{"compound": "TiO2-II", "space_group": "Pbcn, orthorhombic", "method": "r2SCAN+U+rVV10", "net moment [μB/atom]": 0.00}
{"compound": "monoclinic ZnGa2Se2S2", "space_group": "C2, monoclinic", "method": "the study of doping limits (r2SCAN+rVV10, against HSE06's band edges)", "p-type doping limit above the valence-band top [eV]": 1.04, "n-type doping limit below the conduction-band bottom [eV]": 0.81, "lower doping limit [eV]": 0.81}
{"compound": "rhombohedral LaPt6", "space_group": "R-3m, rhombohedral", "system": "face: (0 0 1)", "method": "a learned potential, on slabs that it relaxed and DFT didn't", "mean surface energy of the equilibrium shape, from slabs that a learned potential relaxed and DFT didn't [J/m²]": 1.99, "share of the equilibrium shape on its main form of face, from slabs that a learned potential relaxed and DFT didn't [%]": 21, "flatness of the equilibrium shape, from slabs that a learned potential relaxed and DFT didn't": 1.07, "elongation of the equilibrium shape, from slabs that a learned potential relaxed and DFT didn't": 1, "sphericity of the equilibrium shape, from slabs that a learned potential relaxed and DFT didn't": 0.96, "share of the equilibrium shape on {001}, from slabs that a learned potential relaxed and DFT didn't [%]": 21}
{"compound": "Hf4Sn2C3", "space_group": "P-3m1", "method": "r2SCAN", "volume [Å³/atom]": 16.0}
{"compound": "monoclinic Pd3PtSb4", "space_group": "P2/m, monoclinic", "method": "OFR2", "energy of formation [eV/atom]": -0.43}
{"compound": "monoclinic Gd2Si2O7", "space_group": "C2/m, monoclinic", "experimental value": "Gd2Si2O7 (Pna21): density 5.33 g/cm³ (directly measured density)", "method": "r2SCAN", "density [g/cm³]": 5.41, "energy above competing phases [meV/atom]": 9, "cohesive energy [eV/atom]": 6.82}
{"compound": "hexagonal Lu2ReAl3", "space_group": "P63/mmc, hexagonal", "method": "r2SCAN", "net moment [μB/atom]": 0.00}
{"compound": "trigonal Hf7Ti2Tl6", "space_group": "P-3c1, trigonal", "method": "r2SCAN", "net moment [μB/atom]": 0.00}
{"compound": "TlInS2-III", "method": "r2SCAN+rVV10", "energy of formation [eV/atom]": -0.71}
{"compound": "tetragonal AuGaO2", "space_group": "P42/mmc, tetragonal", "method": "HSE06", "calculated band gap [eV]": 1.14}
{"compound": "monoclinic Rh9(NH3)2(AsS)9", "space_group": "P21, monoclinic", "method": "rev-vdW-DF2", "energy of formation [eV/atom]": -0.56}
{"compound": "orthorhombic VO(010) surface", "space_group": "Pmmn, orthorhombic", "method": "r2SCAN", "remark": "on (010), next to V", "barrier to splitting gaseous H2O in r2SCAN [eV]": 0.14, "barrier to splitting adsorbed H2O in r2SCAN [eV]": 0.89, "transition-state energy for splitting H2O in r2SCAN [eV]": 0.14, "energy of H2O's fragments side by side in r2SCAN [eV]": -1.28}
{"compound": "triclinic PdSb32O47", "space_group": "P1, triclinic", "method": "r2SCANh", "calculated band gap [eV]": 2.39}
{"compound": "orthorhombic CaCoP", "space_group": "Pnma, orthorhombic", "method": "r2SCAN", "energy of formation [eV/atom]": -0.77}
{"compound": "Ca4Rh7As6", "space_group": "Im-3m", "system": "(211) surface", "method": "r2SCAN", "surface energy [J/m2]": 1.23}
{"compound": "LiBa2Mg2Al5N8", "space_group": "P42/m", "method": "HSE06", "energy of formation [eV/atom]": -1.11}
{"compound": "trigonal Ca3Mg3TlIn2Si3SbAs2", "space_group": "P31m, trigonal", "method": "a fit to the RPA's screening (on r2SCAN's bands)", "inverse range of the screening [Å⁻¹]": 1.16}
{"compound": "CeV2O7", "space_group": "Pa-3", "method": "r2SCAN+U", "energy of formation [eV/atom]": -2.75}
{"compound": "LiCdInO3", "space_group": "Imm2", "method": "r2SCAN", "calculated band gap [eV]": 1.38}
{"compound": "orthorhombic ZnBeSi2N4", "space_group": "Pna21, orthorhombic", "method": "r2SCAN", "density [g/cm³]": 4.17, "cohesive energy [eV/atom]": 5.37}
{"compound": "orthorhombic BaCoO2", "space_group": "Cmmm, orthorhombic", "method": "r2SCAN+U", "bulk modulus [GPa]": 108}
{"compound": "tetragonal Tb3Al2", "space_group": "P42/mnm, tetragonal", "method": "r2SCAN", "volume [Å³/atom]": 26.0}
{"compound": "triclinic Rb2KGaO(O2)2", "space_group": "P-1, triclinic", "method": "r2SCAN", "net moment [μB/atom]": 0.00}
{"compound": "tetragonal PtTi15O32(101) surface", "space_group": "I-4m2, tetragonal", "system": "on: cation", "method": "r2SCAN+U", "adsorption energy of H2O on a metal or metalloid ion [eV]": -1.03, "adsorption energy of NH3 on a metal or metalloid ion [eV]": -1.24, "adsorption energy of H2O on a metal or metalloid ion less that of NH3 [eV]": 0.21}